{"compound": "reaction Ni(iPr-amd)2* + H* → Ni(iPr-amd)* + HiPr-amd* on Al-terminated Ni2Al3(10-11)", "system": "HiPr-amd: N,N'-diisopropylacetamidine, iPr-amd: N,N'-diisopropylacetamidinate", "method": "optB88-vdW//rev-vdW-DF2", "remark": "this method puts whole depositions too far uphill", "reaction energy (each species adsorbed separately) [eV]": -0.56}
{"compound": "dissociation of adsorbed CH₂C(CH)CH₂ into adsorbed CH₂C(C)CH₂ and H on the Al/Ru-terminated RuAl(110) surface", "method": "optB88-vdW//rev-vdW-DF2", "remark": "not checked against measurements", "reaction energy (each species adsorbed separately) [eV]": 0.02}
{"compound": "surface reaction CH₃OH_ads → CH₃O_ads + H_ads on Ru(0001) with 2.0 × 10¹⁴ cm⁻² of preadsorbed CH₂CHCHCH₂", "system": "1.02 nm² surface supercell", "method": "RPBE//rev-vdW-DF2", "remark": "not checked against measurements", "reaction energy (each species adsorbed separately) [eV]": -0.51}
{"compound": "surface reaction CH₃CCH₂_ads → CH₃CCH_ads + H_ads on NiSi(010) terminated by both Ni and Si atoms (axis convention b < a < c)", "method": "optB88-vdW//rev-vdW-DF2", "remark": "not checked against measurements", "reaction energy (each species adsorbed separately) [eV]": -0.19}
{"compound": "otherwise H-covered InN(0001)", "system": "reaction CH3* + H* → CH4(g) (recombinative desorption) at two neighbouring top atoms (In-CH3 and In-H), H on three top atoms in four, 1.30 nm² cell", "method": "RPBE//r2SCAN+rVV10", "remark": "not checked against measurements; its electronic state is in doubt", "reaction energy (to the adsorbed products, before desorption) [eV]": 0.00, "desorption energy of the gaseous product [eV]": -0.12}
{"compound": "the reaction CH3CHCH2* → CH3CHCH* + H* on Al/Cu-terminated θ-CuAl2(101)", "method": "r2SCAN+rVV10//rev-vdW-DF2", "remark": "not checked against measurements", "reaction energy (each species adsorbed separately) [eV]": -0.48}
{"compound": "LaAlO₃ glass", "system": "reaction Al-O + HF → Al-F + H-O of one molecule with one Al-O bond, attack on the Al of one AlO4 unit, at a 1.76 Å bond selected for a low-lying product, leaving O shared by 2 Al and 1 La at 95° and 121° to that bond", "method": "r2SCAN+rVV10", "remark": "this method missed its lab check on reaction energies; a learned potential made the glass; other bonds change too; the search is unsure in glasses with a metal; the molecule falls apart with no barrier; the attacked bond doesn't fully break", "reaction energy (from the free gas and the empty glass, negative if favourable) [eV]": -2.16}
{"compound": "surface reaction cyclo[CH(O)CHCHCH₂CHCH](ads) → cyclo[CH(O)CHCHCHCHCH](ads) + H(ads) on Rh(100)", "method": "rev-vdW-DF2", "remark": "not checked against measurements", "reaction energy (each species adsorbed separately) [eV]": -0.42}
{"compound": "SiBr(CH₃)₃(ads) → SiBr(CH₃)₂(ads) + CH₃(ads) on W(110)", "method": "RPBE//rev-vdW-DF2", "remark": "not checked against measurements", "reaction energy (each species adsorbed separately) [eV]": 1.54}
{"compound": "clean GaN(0001) with N adatoms, strained by −3.0% in its plane", "system": "reaction 2 N (adatoms) → N2(g) (desorption of a group V dimer) at two adatoms in neighbouring hollows (bare N and bare N), not counting the cost of moving one adatom there from the 2×2 pattern, 0.99 nm² cell", "method": "rev-vdW-DF2//r2SCAN+rVV10", "remark": "not checked against measurements", "reaction energy (to the separated products) [eV]": 0.06}
{"compound": "reaction Ni(tmeda)* → Ni* + tmeda* on Si-terminated NiSi2(111) precovered with 15.6 Ni per nm²", "system": "1.15 nm² cell, tmeda: tetramethylethylenediamine", "method": "r2SCAN+rVV10//rev-vdW-DF2", "remark": "this method puts whole depositions too far uphill", "reaction energy (each species adsorbed separately) [eV]": -0.04}
{"compound": "amorphous Ta3N5", "system": "reaction Ta-N + CH3OH → Ta-OCH3 + H-N of one molecule with one Ta-N bond, at one 2.2 Å bond picked as typical, with the attacked Ta bonded to 6 N, and the leaving N to 4 Ta at angles of 97°, 112° and 122° to the bond", "method": "r2SCAN+rVV10", "remark": "this method missed its lab check on reaction energies; a learned potential made the glass; other bonds change too; the search is unsure in glasses with a metal; the molecule splits at another bond first", "reaction energy (from the free gas and the empty glass, negative if favourable) [eV]": 3.83}
{"compound": "Hf₂Si₂O₅N₂ glass", "system": "reaction Hf-O + HBr → Hf-Br + H-O of one molecule with one Hf-O bond, for one representative 1.97 Å Hf–O bond, attacked Hf coordinated by 4 O and 2 N, leaving O by 2 Hf, Hf–O–Hf angle 132°", "method": "r2SCAN+rVV10", "remark": "this method missed its lab check on reaction energies; a learned potential made the glass; other bonds change too; the search is unsure in glasses with a metal; the molecule falls apart with no barrier; the attacked bond doesn't fully break", "reaction energy (from the free gas and the empty glass, negative if favourable) [eV]": 0.89}
{"compound": "reaction Ni(tmeda)* → Ni* + tmeda* on Al-terminated NiAl(100)", "system": "tmeda: tetramethylethylenediamine", "method": "RPBE//rev-vdW-DF2", "remark": "this method puts whole depositions too far uphill", "reaction energy (each species adsorbed separately) [eV]": 0.28}
{"compound": "amorphous InGaZnO4", "system": "reaction In-O + HBr → In-Br + H-O of one molecule with one In-O bond, at one 2.09 Å bond picked for a low transition state, with the attacked In bonded to 5 O, and the leaving O to 1 Zn and 2 In at angles of 93° and 132° to the bond", "method": "r2SCAN on r2SCAN+rVV10 geometries", "remark": "the same calculation in r2SCAN+rVV10 missed its lab check on reaction energies; a learned potential made the glass; other bonds change too; the search is unsure in glasses with a metal; the molecule falls apart with no barrier; includes a lasting rearrangement of the glass", "reaction energy (from the free gas and the empty glass, negative if favourable) [eV]": 0.07}
{"compound": "amorphous SiO₂ with a surface OH density of 4.1 nm⁻²", "system": "reaction O-H* + O-La(C5H5)2* → (O)2La(C5H5)* + CpH (later ligand exchange; following O-H* + LaCp3 → O-La(C5H5)2* + CpH; the grafted La is bonded to one O and two OH of the surface), 1.45 nm² surface cell", "method": "HSE06-D3(BJ)//r2SCAN+rVV10", "remark": "not checked against measurements; one patch of a glass that a learned potential made", "reaction energy (to the separated products) [eV]": 0.89, "reaction energy (to the adsorbed products, before desorption) [eV]": 0.02, "desorption energy of the gaseous product [eV]": 0.87}